When fluorine incorporated in place of oxygen in an amorphous oxide of In, Ga and Zn in the atomic ratio 1:2:1 (O site, originally CN = 3 with r(O–Ga) = 1.85, 1.86 Å and r(O–In) = 2.22 Å) is calculated with DD-PBE0 (remark: a learned potential made the glass; not checked against measurements; one site in one model), the energy of the oxygen vacancy filling reaction with half a molecule of F2 (defect charge 0 unfilled and +1 filled, Fermi level at the conduction band minimum, negative if favoured) is -4.44 eV and the energy of the oxygen vacancy filling reaction with half a molecule of F2 (defect charge +2 unfilled and +1 filled, Fermi level at the conduction band minimum, negative if favoured) is -4.60 eV. When the gas-phase dissociative electron attachment e⁻ + Si2Me6 → SiMe2(SiMe3) + CH3⁻ is calculated with r²SCAN-D4//ωB97X-D3(BJ) (remark: not checked against measurements), the thermochemical reaction threshold ΔE(0 K) is 3.55 eV. We ran r2SCAN on the (30-34)[1-210] symmetric tilt GB in hcp Os (remark: this method missed its lab check) and found that its grain boundary energy is 2.335 J/m^2 and its excess volume per area, ΔV/A is 0.27 angstrom. We ran r²SCAN on r²SCAN+rVV10 geometries on Gd substituting for Hf at the 180° domain wall on (100) in ferroelectric orthorhombic (Pca2_1) HfO2 (tetragonal mode preserved across the wall, polar layers in registry, charge state -1, defect at (0.5, 0, 0.5) in the nonpolar parent cell, one defect per 51 Å² of wall) (remark: not checked against measurements; uncorrected for its images' field, which can attract the wall) and found that its absolute value of the defect energy difference between the two domains is 0.002 eV. We ran r²SCAN on HSE06 geometries on C on O's site next to a vacancy of O in alpha-Al2O3 [R-3c] (charge -1, spin 1/2, about C1 symmetry, nucleus: O with 4 Al at 1.88 to 1.99 Å, 1.95 Å from the atom with the most spin) (remark: in a test radical the isotropic part was over 25% off the all-electron value) and found that its isotropic part of the ¹⁷O hyperfine tensor is -28.8 MHz and its oxygen-17 anisotropic hyperfine constant b, defined by A∥ = a + 2b is -3.81 MHz. We ran ωB97M-V//ωB97X-D3(BJ) on gaseous TaCl(NMe2) (name: chloro(dimethylamido)tantalum) (remark: not checked against measurements; a ground state's spin is unsure) and found that its vertical detachment energy of the anion is 1.21 eV. When a Ga atom (bonded to 5 O at 1.84 to 2.30 Å) in amorphous gallium zinc oxide with an atomic Ga:Zn ratio of 5:1 (quenched, defect-free, sample ID 2) is calculated with HSE06 on r²SCAN geometries (remark: such values missed their lab check; a learned potential made the glass; the sign means little, as η is near 1), the ⁷¹Ga quadrupolar coupling constant C_Q is -20.0 MHz. We ran r2SCAN on an H atom (of a hydroxyl; nearest O at 0.970 and 2.38 Å; its O has Zn at 2.04 Å (which has 4 O), Zn at 2.06 Å (3 O), Zn at 2.10 Å (5 O)) at interstitial H (charge -1; as a hydroxyl; nearest metals Zn at 2.5 Å, Zn at 2.5 Å, Zn at 2.6 Å, Zn at 2.6 Å and In at 2.7 Å) in amorphous indium zinc oxide with an atomic In:Zn ratio of 1:2 (remark: such values missed their lab check, which had only other elements; a learned potential made the glass; it may ionize in a larger cell; metals trap two of the electrons, and in HSE06 such forms are almost never as stable as charge +1) and found that its C_Q (e²qQ/h) of ²H is 0.287 MHz and its asymmetry parameter η of the electric field gradient tensor is 0.01. When the metathesis reaction SiCl(CH3)3 + AlH3 → SiH(CH3)3 + AlH2Cl in the gas phase is calculated with PBE0-D3(BJ)//ωB97X-D3(BJ) (remark: not checked against measurements), the activation enthalpy at 298 K relative to the separated reactants on the singlet surface is -1.2 kJ/mol. We ran r²SCAN-D4//PBE0-D3(BJ) on the gas-phase reaction MoOF3 + H2 → Mo(O)HF2 + HF (remark: not checked against measurements) and found that its reaction enthalpy ΔHr at T = 298 K is 82.5 kJ/mol. We ran harmonic transition-state theory on rev-vdW-DF2 on the reaction H2* + Cl* → HCl* + H* on Si-terminated C49-TiSi2(021) (axes a < c < b) (remark: this method missed its lab check on barriers) and found that its base-10 logarithm of the per-site forward rate constant in s⁻¹ at 200 °C and unit coverages is -4.8, its base-10 logarithm of the per-site forward rate constant in s⁻¹ at 300 °C and unit coverages is -2.3, its base-10 logarithm of the per-site forward rate constant in s⁻¹ at 400 °C and unit coverages is -0.6 and its log₁₀(k_−1/s⁻¹), reverse step, per site with θ = 1 for each reacting adsorbate, T = 300 °C is 7.8. When an O atom (bonded to 2 In and 1 Zn; 2.97 Å from the defect) at an O vacancy (charge 0; the missing O was bonded to 2 Ga and 1 Zn; nearest metals Ga at 1.5 Å, Ga at 1.8 Å, Zn at 2.7 Å, Ga at 3.4 Å and Zn at 3.5 Å) in amorphous InGaZnO_x (In/Ga/Zn molar ratio 1/3/2) is calculated with LAK on r²SCAN geometries (remark: such values missed their lab check; a learned potential made the glass), the oxygen-17 quadrupolar coupling C_Q is 4.11 MHz. We ran r²SCAN + defect scattering theory on off-center N on the Mo site in tetragonal Mo5Si3 [I4/mcm, no. 140] (Mo(16k)) (remark: not checked against measurements; another form has nearly the same energy) and found that its orientationally averaged specific residual resistivity (dilute limit) is 54.0 μΩ cm per at.%, its dilute-limit defect resistivity per at.% for current along a is 50.0 μΩ cm per at.% and its residual resistivity increase per at.% of defects along [001], dilute limit is 61.9 μΩ cm per at.%. When MoOF4 adsorbed on a full inhibitor layer of butanethiol (bound by BuSH → C4H9S* + ½ H2; 5.6 per nm²), less one molecule per cell, on clean TiN(100) (1.78 nm² slab cell, gas phase at 10 Pa) is calculated with transition-state theory on r²SCAN+rVV10 (remark: not checked against measurements; it binds more strongly between the inhibitors; the adsorbed precursor is ionized, so this holds only at about one per cell; the reference layer relaxed to a lower form; with estimated vibrations), the log10(θ) at adsorption-desorption equilibrium for the intact molecule, 400 °C, reactions ignored is -6.1. We ran HSE06 on tetragonal Pt5ZnAs [P4/mmm, no. 123] (after r2SCAN structural relaxation) and found that its average carrier speed at the Fermi level is 6.81 ×10⁵ m/s. We ran r²SCAN+rVV10 on wurtzite AlN doped with 41.7% Sc on the cation sites, with the dopants aligned in continuous columns along the c axis (unstrained single-domain Al28Sc20N48 supercell) and found that its d33 is 34.1 pm/V, its d31 is -11.8 pm/V, its d15 is -2.0 pm/V and its thin-film piezoelectric coefficient d33,f along c, substrate-clamped is 16.41 pm/V.